DFT results

Compound & System & Functional & Result \\
\hline
protonolysis reaction MoH2Cl3(g) + H2(g) → MoH3Cl2(g) + HCl(g) & - & ωB97X-D3(BJ) & reacting Mo-Cl bond length in reactant 1 2.25 Å; Mo–Cl Mayer bond order in the first reactant (reacting bond) 1.08; Hirshfeld charge of Mo in the first reactant 0.56 e; length of the reacting H–H bond in the second reactant 0.76 Å; MBO(H–H) for the reacting bond in the second reactant 1.00 \\
gas-phase insertion MoCp2Cl2 + SiH2 → Mo(SiH2Cl)Cp2Cl & - & ωB97X-D3(BJ) & reacting Mo-Cl bond length in reactant 1 2.44 Å; Mo–Cl Mayer bond order in the first reactant (reacting bond) 0.91; Hirshfeld charge of Mo in the first reactant 0.50 e \\
the transition state of the gas-phase abstraction MoCl4 + GeH3 → MoCl3 + GeH3Cl & quartet path & ωB97X-D3(BJ) & r_Mo–Cl (breaking bond) 2.34 Å; Mayer bond order of the breaking Mo–Cl bond 0.81; r_Ge–Cl (forming bond) 2.54 Å; MBO of the forming Ge–Cl bond 0.37 \\